DFT results

Crystal  System  Method  Remark  +1/0 trap level above the valence band edge of amorphous SiO$_2$ [eV]  Thermodynamic transition level (+1/0), energy below the conduction band minimum of amorphous SiO$_2$ [eV]  ε(0/-1) − E$_{VBM}$, 4H-SiC [eV]  Depth of the 0/-1 charge transition level below the conduction band edge of 4H-SiC [eV]  0/-1 trap level above the valence band edge of amorphous SiO$_2$ [eV]  Thermodynamic transition level (0/-1), energy below the conduction band minimum of amorphous SiO$_2$ [eV]
missing C atom near the SiO$_2$/4H-SiC(11-20) interface  site coordinated to 4 Si in the 4H-SiC layer, at a distance of 2.3 Å from interface 1  HSE06  one site in one model; the carrier is trapped on other atoms nearby; involves a charge that breaks a bond of the interface's own; this method missed its lab check  3.70  3.77  2.34  0.80  4.73  2.74